{"compound": "Zn2HfSiO6", "space_group": "R3", "method": "MACE-MPA-0 (machine-learned potential)", "remark": "doubtful", "energy relative to the composition-weighted average of ZnHfO3 and ZnSiO3 in their R3c forms [meV/atom]": -13.40}